Q: What does DFT-LDA give for zirconium tungsten platinum sulfide (ZrW<sub>2</sub>PtS<sub>8</sub>) [P3m1, #156]?
A: The density of electronic states g(E) within roughly 0.4 eV on either side of the Fermi level is 0.285 states/eV per atom.